First-principles data

Formula & Symmetry & Case & experimental value & Method & Remark & Result \\
\hline
Sn$_2$ZrPbO$_6$ & #99 & - & - & DFT (r2SCAN) & - & E$_f$ -2.11 eV per atom \\
C$_5$H$_5$Cl$_3$Hf & #11 & at 1.5 GPa & - & rVV10 & - & cell volume per atom 13.3 Å³/atom \\
Mo3Se2S2 & C2/m & - & - & DFT (r2SCAN) & - & cell volume per atom 17.7 Å³/atom \\
double perovskite Ca$_2$MgWO$_6$ & - & - & - & DFT (r2SCAN) & - & photon energy at which the absorption coefficient reaches 10 μm⁻¹ 4.068 eV; reflectance (589 nm) 14.53 %; n(589 nm) 2.232; extinction coefficient κ (λ = 589 nm) 0.000; n(193 nm) 1.394; extinction coefficient κ (λ = 193 nm) 0.674 \\
Pb2MgWO6 & P21/c & - & - & DFT (PBEsol) & - & E$_f$ -2.00 eV per atom \\
PbAg2C2O6 & P-3 & on the lattice of CaAg2C2O6 & - & rev-vdW-DF2 & - & hole effective mass m$_h$* harmonically averaged over directions 3.264 m₀ \\
H$_4$MnO$_2$Cl$_2$ & #12 & +1.5% uniaxial strain along [001] & - & mBJ & not the ground state & net spin moment 0.56 μB per atom \\
Ni2In-type CaH$_2$ & - & started as Cmcm & CaH2 (orthorhombic, Pnma): density 1.9 g/cm³ (calculated from unit cell) & hybrid DFT (HSE06) & - & volumetric mass density 2.081 g cm⁻³; average nearest-neighbor distance 2.323 Å; unit cell dimension a 3.808 Å; cell parameter along the c axis 5.349 Å; shortest distance between calcium and a neighbouring atom 2.199 Å \\
Ca$_3$Al$_2$O$_6$ & #139 & - & - & MACE-MPA-0+D3(BJ) (machine-learned potential) & without LO-TO splitting & highest optical phonon frequency at Γ 777 cm^-1 \\
Zr$_2$Cu$_2$GeSiSb$_2$ & #115 & - & - & WC & - & cell volume per atom 18.3 Å³/atom \\
WP2 & Cmc21 & +6.75% shear strain between [001] and [100] & - & MACE-MPA-0 (machine-learned potential) & - & strain energy per atom 30.11 meV per atom; τ 9.657 GPa \\
Mn$_6$ZnSn & #6 & - & - & MACE-MPA-0 (machine-learned potential) & doubtful & E$_f$ 0.11 eV per atom \\
Co$_5$Pd$_2$ & #12 & - & - & BEEF-vdW & - & net spin moment 1.33 μB per atom \\
ordered Mg$_{0.6}$Hg$_{0.4}$Se & #119 & +0.75% biaxial strain in the (001) plane & - & DFT (r2SCAN) & - & electron band mass 0.14 m₀ \\
α-Y$_2$Si$_2$O$_7$ & - & +1% uniaxial strain along [001], other dimensions held & unstrained Y2Si2O7 (phase not stated): refractive index 1.731 (at 589 nm, least principal value) & DFT (r2SCAN) & - & frequency of the lowest Γ-point optical mode (negative values denote imaginary frequencies) 53.42 cm^-1; mean electronic dielectric constant ε$_∞$ 3.278; long-wavelength index of refraction (isotropic average) 1.810 \\
rock-salt CdO & - & +1.6% biaxial strain in the (001) plane & unstrained CdO (Fm-3m): optical gap 2.1 eV (mostly optical values, may exceed electronic gap) & HSE12s & doubtful & calculated E$_g$ 1.07 eV \\